Formula, System, Functional, Remark, Stable charge state (E_F at VBM of orthorhombic Hf₀.₅Zr₀.₅O₂) [e], Equilibrium defect charge state for E_F at the orthorhombic Hf₀.₅Zr₀.₅O₂ CBM [e]
hydrogen interstitial near the interface between orthorhombic Hf₀.₅Zr₀.₅O₂(100) and amorphous Al₂O₃, "orthorhombic Hf₀.₅Zr₀.₅O₂, 6.4 Å from interface 1, O CN = 1 at q = +1, Hf CN = 1 and Zr CN = 2 at q = -1", hybrid DFT (HSE06), one site in one model; shallow levels aren't counted, 1, -1
near-interface V_O–H defect in the o-Hf₀.₅Zr₀.₅O₂(100)/a-SiO₂ stack, "depth in a-SiO₂ = 1.9 Å, relative to interface 1", HISS, one site in one model; shallow levels aren't counted; the passivant doesn't stay bonded at the defect; a nearby site is lower; a lower state of another sort isn't counted, 3, -1